Q: What does PBEsol give for randomly placed Ge atoms on Si sites in NiSi2 (Fm-3m) (5.8 per 100 lattice sites, or 9% of the Si sites)?
A: The smallest nearest-neighbour separation between germanium atoms is 2.72 Å, the shortest Ge–Ni distance is 2.35 Å, the shortest Ge–Si distance is 2.68 Å, the smallest nearest-neighbour separation between nickel atoms is 3.67 Å, the shortest Ni–Si distance is 2.27 Å and the smallest nearest-neighbour separation between silicon atoms is 2.65 Å.

Q: What does PBEsol give for a random distribution of Ge on the Si sublattice of TiSi2 (Fddd, #70) (Si-site fraction 4%, overall site fraction 2.9/100)?
A: The smallest nearest-neighbour separation between germanium atoms is 2.61 Å, the shortest Ge–Ti distance is 2.55 Å, the shortest Ge–Si distance is 2.53 Å, the smallest nearest-neighbour separation between titanium atoms is 3.15 Å, the shortest Ti–Si distance is 2.52 Å and the smallest nearest-neighbour separation between silicon atoms is 2.48 Å.